Comparing methods with experiment: density

Pb4Cu(SO4)2(OH)6 (P-1): calculated: r²SCAN+U 5.96 g/cm³; r2SCAN meta-GGA 5.96 g/cm³; r²SCAN+rVV10 6.13 g/cm³ | measured: 6.044 g/cm³ (chenite, X-ray density); 5.98 g/cm³ (chenite, single crystal, measured specific gravity)
Sr5Al2Sb6 (Pnma): calculated: r²SCAN+rVV10 4.81 g/cm³ | measured: 4.83 g/cm³ (orthorhombic, X-ray density)
ThAl (Cmcm): calculated: DFT (PBE) 8.05 g/cm³; r2SCAN meta-GGA 7.96 g/cm³; r²SCAN+rVV10 8.05 g/cm³ | measured: 8.111 g/cm³ (X-ray density)
Pb2Cu(BO3)2 (P21/c): calculated: r2SCAN meta-GGA 7.09 g/cm³; r²SCAN+U 7.08 g/cm³ | measured: 7.172 g/cm³ (X-ray density)
N (P63/mmc): calculated: HSE06+D3 1.075 g/cm³ | measured: 0.995 g/cm³ (β, hexagonal, X-ray); 0.982 g/cm³ (β, hcp, 45 K, X-ray diffraction); 0.987 g/cm³ (hexagonal, 40 K, X-ray)
alpha-RhBi4: calculated: r²SCAN+rVV10 11.05 g/cm³ | measured: 11.24 g/cm³ (α, pycnometric); 11 g/cm³ (α, X-ray)
SmTaO4 (C2/c): calculated: HSE06 hybrid DFT 8.52 g/cm³; r2SCAN meta-GGA 8.51 g/cm³ | measured: 8.55 g/cm³ (X-ray diffraction)
tetradymite-type Bi2Te2Se (R-3m): calculated: rVV10 7.25 g/cm³; r2SCAN meta-GGA 7.24 g/cm³; r²SCAN+D4 7.48 g/cm³ | measured: 8.08 g/cm³ (kawazulite, calculated from X-ray cell); 7.5 g/cm³ (kawazulite)
Pd2As (P-62m): calculated: r²SCAN+rVV10 10.33 g/cm³; r2SCAN meta-GGA 10.18 g/cm³ | measured: 10.44 g/cm³ (β, Fe2P type (C22), X-ray density)
Sc2Se3 (Fddd): calculated: r2SCAN meta-GGA 4.48 g/cm³; DFT (PBEsol) 4.678 g/cm³; HSE06 hybrid DFT 4.48 g/cm³ | measured: 4.55 g/cm³ (Sc2S3 type, orthorhombic, 298 K)
spinel FeCr2S4: calculated: DFT (PBE) 3.949 g/cm³; r²SCAN+rVV10 3.92 g/cm³; r2SCAN meta-GGA 3.877 g/cm³ | measured: 3.866 g/cm³ (daubréelite, X-ray density); 3.842 g/cm³ (daubréelite, X-ray); 3.81 g/cm³ (daubréelite, measured density, natural mineral); 3.832 g/cm³ (spinel, from unit cell)
HgIn2Se4 (I-4): calculated: r2SCAN meta-GGA 6.02 g/cm³; DFT (PBE) 5.795 g/cm³; DFT (PBEsol) 6.264 g/cm³ | measured: 6.3 g/cm³ (defect chalcopyrite); 6.26 g/cm³ (tetragonal, experimental density)